Calculated properties

Mn8Ir (1 0 0) surface (I4/mmm) by DFT-r2SCAN => E_surf 1.7 J/m2
CuGaSeS (Cc) by r2SCAN+rVV10 => magnetization M 0.0 μ_B/atom
Ta3Pd2 (0 0 1) surface (I4/mmm) by r2SCAN+rVV10 => E_surf 2.2 J/m2
ZrWO4 (P2/c) by r2SCAN+U => volumetric mass density 7.72 g cm⁻³, decomposition energy (negative if stable) 71 meV/atom
Nb4GaC3 (P6_3/mmc) by DFT-r2SCAN => minimum over directions of the phonon-limited resistivity ρ at 300 K (r2SCAN, with SOC correction if any) 29.70 micro-ohm cm
TaBO4 (I4_1/amd) by rev-vdW-DF2 => E_form -2.9 eV/atom
Sc4CSb2 (I4/mmm), wavelength: 633, thickness: 10 by PBEsol, from the optical spectrum => free-carrier plasma frequency ωp 2.82 eV
Na2SrGeSe4 (I-42m) by r2SCAN+rVV10 => E_form -1.2 eV/atom